EuNi5P3 (Cmcm, No. 63) by PBE → volume 13.5 Å³/atom
perovskite LuGaO3 (Pnma) by DD-RSH-CAM with spin-orbit coupling → computed energy by which the lowest direct gap exceeds the band gap with the DD-RSH-CAM functional 0.00 eV
LiMn2AgAs2 (P4/nmm) by r2SCAN → site magnetic moment (max.) 3.90 Bohr magnetons, μ_0M_s 0.00 T, lowest energy among non-FM spin configurations, referenced to FM -422.9 meV per magnetic atom
TlPbCl3 (R3c, No. 161) by HSEsol → magnetic moment per atom 0.00 μ_B/atom
NaTiO2 (I41/amd, No. 141) by r2SCAN → theoretical density 3.98 g cm⁻³, cohesive energy Ec 5.44 eV per atom
CoS (F-43m, No. 216) by r2SCAN+rVV10 → theoretical density 4.34 g cm⁻³, cohesive energy Ec 4.53 eV per atom; vs expt.: CoS (P63/mmc): density 5.45 g/cm³ (sulfur-rich CoS1+x, x = 0.04-0.13), cohesive energy 805 kJ/mol (heats of formation)
Sr2PtGeO6 (Fm-3m, No. 225) by HSE06 → computed E_gap 0.98 eV
H3B7O9 (R3) by PBE → theoretical density 0.71 g cm⁻³, energy relative to competing phases 32 meV atom⁻¹, cohesive energy Ec 5.99 eV per atom
Cs2CdZn3Bi4 (Ibam, No. 72) by r2SCAN+rVV10 → heat of formation -0.25 eV per atom
NdTl2 (Imma, No. 74) by PBE → heat of formation -0.25 eV per atom
Cs2Si2S5 (I-42m, No. 121) by HSEsol → volume 30.6 Å³/atom
LiAlSiS4 (I-4) by HSE06 → computed E_gap 4.31 eV
Ca2GdRuO6 (C2/m, No. 12) by r2SCAN → magnetic moment per atom 0.00 μ_B/atom
Rb2NaCuCl6 (I4/mmm, No. 139), without spin polarization by r2SCAN+rVV10 → computed E_gap 0.27 eV
Ta2Cu3Ga (P63/mmc, No. 194) by PBE → computed E_gap 0.00 eV
La2NiO4 (I4/mmm, No. 139) by r2SCAN+rVV10 → magnetic moment per atom 0.00 μ_B/atom
Ba3(BO3)P (P63/mmc, No. 194) by r2SCAN+rVV10 → shear elastic modulus 31 GPa, Young's modulus 77 GPa
Nb3CN2 (P-3m1) by PBE → shear elastic modulus 148 GPa, Young's modulus 380 GPa
KAgMoS4 (I-4, No. 82) by r2SCAN → volume 26.6 Å³/atom
K2AuBi (Cmcm, No. 63) by r2SCAN+rVV10 → volume 34.3 Å³/atom
RbYbPt8 (P6/mmm, No. 191) by r2SCAN → magnetic moment per atom 0.00 μ_B/atom
HgAl2Te4 (C2/m, No. 12) by HSE06 → computed smallest direct gap 2.01 eV
VW4S8Cl2 (P3m1, No. 156) by r2SCAN+rVV10 → volume 18.4 Å³/atom
Lu3Pd2Al4 (P-62m, No. 189) by r2SCAN → magnetic moment per atom 0.00 μ_B/atom
LiCrVCl6 (Fdd2, No. 43) by PBE → volume 22.5 Å³/atom
Co3Ni (Fm-3m, No. 225) by r2SCAN → volume 10.9 Å³/atom
NiSnF6 (R-3, No. 148) by r2SCAN+U → heat of formation -2.59 eV per atom
Ca(O2)2 (P42/mnm, No. 136) by r2SCAN → site magnetic moment (max.) 0.32 Bohr magnetons, μ_0M_s 0.00 T, lowest energy among non-FM spin configurations, referenced to FM -2 meV per magnetic atom
Li2CdSn (Fm-3m) by r2SCAN → magnetic moment per atom 0.00 μ_B/atom
Mg3MnO4 (Pm-3m) by r2SCAN+U → heat of formation -2.75 eV per atom
V2Mo3Zn8Al7 (I4/mmm) by r2SCAN → site magnetic moment (max.) 0.64 Bohr magnetons, μ_0M_s 0.00 T, absolute value of the spin polarization at EF 0.0 %, lowest energy among non-FM spin configurations, referenced to FM -10 meV per magnetic atom
Ni4CuAl3 (R-3m) by PBE → magnetic moment per atom 0.00 μ_B/atom